Simulation summary

Pt lattice-matched in-plane to an Al(110) substrate | PBEsol (remark: the same calculation in r2SCAN+rVV10 missed its lab check on wetting; the first layer mixes with or tears the substrate; a form with a torn or sheared substrate is lower) | energy to add 2 monolayers together from the unstrained bulk metal, per cell with one atom in each -1.08 eV
Co lattice-matched in-plane to an Al(110) substrate | r2SCAN+rVV10 (remark: this method missed its lab check on wetting; the reference is hcp Co, though this method puts fcc lower) | energy to add 2 monolayers together from the unstrained bulk metal, per cell with one atom in each 0.88 eV